crystal  space group  system  functional  defect formation enthalpy ΔHf [eV]
Hf3S4Se2  P3m1, no. 156  point defect V_Se (q = 0) (site 1 of 2), 36-atom supercell, referenced to the pure elements  PBE+D3(BJ)  3.71